First-principles data

## H elimination from Mo((CH3)3CN)2(N(CH3)2)2* to Mo((CH3)3CN)2(CH3NCH2)(N(CH3)2)* + H* on the Mo(110) slab precovered by 4.6 CO species per nm², periodic surface cell of 1.75 square nanometres
harmonic transition-state theory on optB88-vdW//rev-vdW-DF2 results
remark: the same calculation in rev-vdW-DF2 missed its lab check on clean surfaces' barriers; may be too fast, as any rise to the separated fragments isn't counted
log10(k_1/s⁻¹), forward step, T = 200 °C: 9.3
log10(k_1/s⁻¹), forward step, T = 300 °C: 10.0
log10(k_1/s⁻¹), forward step, T = 400 °C: 10.5

## the reaction cyclo[C(CHCHO)CHCHCHCH]* → cyclo[C(CHCO)CHCHCHCH]* + H* on Rh(100)
harmonic transition-state theory on r2SCAN+rVV10//rev-vdW-DF2 results
remark: the same calculation in rev-vdW-DF2 missed its lab check on barriers
log10(k_1/s⁻¹), forward step, T = 200 °C: 8.6
log10(k_1/s⁻¹), forward step, T = 300 °C: 9.4
log10(k_1/s⁻¹), forward step, T = 400 °C: 10.0
log10 k_b (s⁻¹ per site, unit coverages) at 300 °C: 6.9
log10 of the reactive uptake coefficient per gas-surface collision at T = 300 °C: 0.0